First-principles data

formula  system  theory  remark  electric quadrupole interaction constant C_Q(⁶⁷Zn) [MHz]
glassy InGaZnO4  Zn atom (bonded to 6 O at 2.03 to 2.38 Å), defect-free, quenched sample 7  LAK on r²SCAN geometries  such values missed their lab check; a learned potential made the glass  21.9